compound, space group, method, remark, formation enthalpy [eV atom⁻¹]
Hf₂ZrO₆, "Immm, no. 71", DFT-LDA, doubtful: it includes the strain energy of another functional's geometry, -3.8